Calculated properties

* CuCs3Br5 (Ibam): r2SCAN+rVV10 electron density-of-states effective mass 9.0 m₀, N_C (300 K) 6.8e+20 per cm³, energy separation to the next conduction band of the same spin 0.00 eV, energy separation to the opposite-spin conduction band minimum 4.07 eV, valence-band hole effective mass 3.0 m₀, m*_DOS,h 2.4 m₀
* Np3AgRb2S8 (P1): r2SCAN+rVV10 electron density-of-states effective mass 5.6 m₀, N_C (300 K) 3.3e+20 per cm³, energy separation to the next conduction band of the same spin 0.07 eV, energy separation to the opposite-spin conduction band minimum 1.03 eV, valence-band hole effective mass 1.7 m₀, m*_DOS,h 2.0 m₀
* K2ReI6 (P21/c): r2SCAN+rVV10 electron density-of-states effective mass 2.3 m₀, N_C (300 K) 8.5e+19 per cm³, energy separation to the next conduction band of the same spin 0.11 eV, valence-band hole effective mass 3.1 m₀, m*_DOS,h 3.3 m₀, effective valence band density of states (300 K) 1.5e+20 per cm³
* ZrAg2F6 (P2_1/c): r2SCAN electron density-of-states effective mass 0.61 m₀, N_C (300 K) 1.2e+19 per cm³, energy difference between the first and second conduction bands 1.58 eV, valence-band hole effective mass 14 m₀, m*_DOS,h 17 m₀, effective valence band density of states (300 K) 1.7e+21 per cm³
* Ag2PbF4 (I41/amd): r2SCAN electron density-of-states effective mass 7.9 m₀, N_C (300 K) 5.5e+20 per cm³, energy difference between the first and second conduction bands 1.07 eV, valence-band hole effective mass 5.2 m₀, m*_DOS,h 5.6 m₀, effective valence band density of states (300 K) 3.3e+20 per cm³
* NpKRb2Se4 (P2/m): r2SCAN+rVV10 electron density-of-states effective mass 3.7 m₀, N_C (300 K) 1.8e+20 per cm³, energy separation to the next conduction band of the same spin 0.08 eV, valence-band hole effective mass 4.3 m₀, m*_DOS,h 4.8 m₀, effective valence band density of states (300 K) 2.6e+20 per cm³
* NpTh2N5 (C2/c): r2SCAN electron density-of-states effective mass 13 m₀, N_C (300 K) 1.2e+21 per cm³, energy difference between the first and second conduction bands 0.00 eV, valence-band hole effective mass 1.5 m₀, m*_DOS,h 2.3 m₀, effective valence band density of states (300 K) 8.5e+19 per cm³
* InZnTlF6 (Imma): r2SCAN electron density-of-states effective mass 2.3 m₀, N_C (300 K) 8.6e+19 per cm³, energy difference between the first and second conduction bands 0.09 eV, valence-band hole effective mass 1.8 m₀, m*_DOS,h 2.1 m₀, effective valence band density of states (300 K) 7.8e+19 per cm³
* SnPb2SrBr8 (P2/m): r2SCAN+rVV10 electron density-of-states effective mass 1.4 m₀, N_C (300 K) 4e+19 per cm³, energy difference between the first and second conduction bands 0.23 eV, valence-band hole effective mass 0.92 m₀, m*_DOS,h 1.1 m₀, effective valence band density of states (300 K) 2.8e+19 per cm³
* RbGaN4H8 (P4/n): r2SCAN+rVV10 electron density-of-states effective mass 0.40 m₀, N_C (300 K) 6.4e+18 per cm³, energy difference between the first and second conduction bands 2.17 eV, valence-band hole effective mass 7.4 m₀, m*_DOS,h 16 m₀, effective valence band density of states (300 K) 1.6e+21 per cm³
* BaKI3 (Cmcm): r2SCAN+rVV10 electron density-of-states effective mass 0.88 m₀, N_C (300 K) 2.1e+19 per cm³, energy difference between the first and second conduction bands 0.04 eV, valence-band hole effective mass 2.2 m₀, m*_DOS,h 2.0 m₀, effective valence band density of states (300 K) 6.9e+19 per cm³
* MnYTlSe3 (Cmcm): r2SCAN+rVV10 electron density-of-states effective mass 6.0 m₀, N_C (300 K) 3.7e+20 per cm³, energy separation to the next conduction band of the same spin 0.00 eV, valence-band hole effective mass 0.99 m₀, m*_DOS,h 1.9 m₀, effective valence band density of states (300 K) 6.4e+19 per cm³
* CaK2GeCl6 (R3): r2SCAN+rVV10 electron density-of-states effective mass 3.4 m₀, N_C (300 K) 1.6e+20 per cm³, energy difference between the first and second conduction bands 0.09 eV, valence-band hole effective mass 1.9 m₀, m*_DOS,h 1.8 m₀, effective valence band density of states (300 K) 5.9e+19 per cm³
* CrMnRbF6 (P312): r2SCAN+U electron density-of-states effective mass 12 m₀, N_C (300 K) 1e+21 per cm³, energy separation to the next conduction band of the same spin 0.02 eV, energy separation to the opposite-spin conduction band minimum 0.91 eV, m*_DOS,h 30 m₀, effective valence band density of states (300 K) 4.2e+21 per cm³
* BeKRbI4 (P2_1/m): r2SCAN+rVV10 electron density-of-states effective mass 0.40 m₀, N_C (300 K) 6.3e+18 per cm³, energy difference between the first and second conduction bands 0.27 eV, valence-band hole effective mass 1.3 m₀, m*_DOS,h 3.6 m₀, effective valence band density of states (300 K) 1.7e+20 per cm³
* C13H10Br2N2O (C2/c): r2SCAN+rVV10 electron density-of-states effective mass 2.2 m₀, N_C (300 K) 8.1e+19 per cm³, energy difference between the first and second conduction bands 0.15 eV, valence-band hole effective mass 8.1 m₀, m*_DOS,h 12 m₀, effective valence band density of states (300 K) 1e+21 per cm³